r2SCAN gives Li5Hf13N16 (lithium hafnium nitride) (P2/m) a magnetic moment per atom of 0.0 μB per atom. r2SCAN+rVV10 gives vanadyl arsenate (VO(AsO4)) (P4/n) a magnetic moment per atom of 0.0 μB per atom. r2SCAN predicts that SnAl2In6ZnN10 (P1) has a magnetic moment per atom of 0.0 μB per atom. r2SCAN gives Th3AsSe2 (Immm) a magnetic moment per atom of 0.0 μB per atom. r2SCAN gives Pt5Cd2AlSi7 (platinum cadmium aluminum silicide) (R3m) a magnetic moment per atom of 0.0 μB per atom. r2SCAN gives CsZr2N3 (cesium zirconium nitride) (P-6m2) a magnetic moment per atom of 0.0 μB per atom. r2SCAN gives Sc2NbAlC2 (P63/mmc) a magnetic moment per atom of 0.0 μB per atom. r2SCAN+rVV10 predicts that PbY3Bi4Te12 (lead yttrium bismuth telluride) (R3m) has a magnetic moment per atom of 0.0 μB per atom. r2SCAN gives Ba5Pt2Ga2O5 (I4/mmm) a magnetic moment per atom of 0.0 μB per atom. r2SCAN gives LiLa5Si4ON10 (P1) a magnetic moment per atom of 0.0 μB per atom. r2SCAN gives Ga2S3 (C222) a magnetic moment per atom of 0.0 μB per atom. r2SCAN+rVV10 gives intermetallic RuPt2 (P63/mmc) a magnetic moment per atom of 0.0 μB per atom.